Calculated properties

Within optB86b-vdW on r²SCAN geometries, diffusion of interstitial Cr in VN in P6̄m2, no. 187 (remark: not checked against measurements) is found to have an Em along [001] of 1.10 eV, an upper bound on the migration barrier for three-dimensional diffusion of 1.67 eV and a solution energy at the highest saddle point, relative to bulk Cr of 9.64 eV.
Within DFT-HSE06, a defect pair of H in an interstitial position and Ti replacing Si in beta-Si₃N₄ (in its lowest form at each charge) (remark: not checked against measurements) is found to have an Ω_rel at q = 0 of 10.3 Å³.
Within DFT-r2SCAN, an O atom (bonded to 3 In; 2.77 Å from the defect) at an O vacancy with one H 2.6 Å away (charge -1; as H on metal; the missing O was bonded to 3 In and 1 Zn; the metals nearest to the vacant site are Ga at 1.7 Å, In at 1.7 Å, In at 2.5 Å, In at 2.9 Å and Zn at 3.2 Å) in a-In–Ga–Zn–O with cation ratio In:Ga:Zn = 4:1:1 (remark: not checked against measurements; a learned potential made the glass; metals trap two of the electrons, and in HSE06 such forms are almost never as stable as charge +1; without the cell's charged background, about 0.2 eV higher per unit of positive charge; with the core hole its sign may differ) is found to have an O 1s XPS binding energy shift (initial-state approximation) referenced to the mean of all O sites in the defect-free film of -0.71 eV and a ΔEB(O 1s, initial state) with respect to the same site in the defect-free cell of -0.03 eV.
Sn interstitial in a-Ir₄₅Ta₅₅ (relaxed from the largest voids, mean over sites) was studied in RPBE on r²SCAN geometries (remark: not checked against measurements; a learned potential made the glass), where its dissolution energy relative to bulk Sn equals 0.91 eV.
The etch step (*Ge)3GeCl + Cl2(g) → (*Ge)2GeCl2 + *GeCl (Cl2 breaking the Ge-Ge back bond) on (111)-oriented germanium in which every top surface atom carries one H atom (1.25 nm² cell) was studied in rev-vdW-DF2//r²SCAN+rVV10 (remark: not checked against measurements), where its adsorption energy E_ads before reaction (negative = exothermic) equals -0.29 eV.
Within harmonic transition-state theory on r²SCAN+rVV10//rev-vdW-DF2, the reaction C2H2* → 2 CH* on Rh(100) (remark: the same calculation in rev-vdW-DF2 missed its lab check on barriers) is found to have a lg(k_fwd/s⁻¹) at 200 °C of 1.0, a lg(k_fwd/s⁻¹) at 300 °C of 3.1, a lg(k_fwd/s⁻¹) at 400 °C of 4.6, a log₁₀(k_−1/s⁻¹), reverse step, per site with θ = 1 for each reacting adsorbate, T = 300 °C of -3.6 and a log10 γ at 300 °C, γ = reaction probability per gas-surface collision of 0.0.
Within DFT-HSE06, an O vacancy near the o-HfO₂(100)/a-SiO₂ interface (0.3 Å into the orthorhombic HfO2 from interface 1, at a site bonded to 2 Hf + 1 Si, Fermi level at the VBM of orthorhombic HfO2, against O2 molecules) (remark: one site in one model; includes a wider rearrangement of the stack; not checked against measurements) is found to have a ΔHf (q = +1) of 2.57 eV.
Within HISS, hydrogen interstitial defect in a-In-Ti-O, In/Ti = 5/1 (remark: a learned potential made the glass; not checked against measurements; some of its traps are shallow in r2SCAN, and may ionise in a larger cell) is found to have a site-to-site standard deviation of the energy difference between the OH configuration with two adjacent trapped electrons and the hydride configuration (q = -1) of 0.44 eV.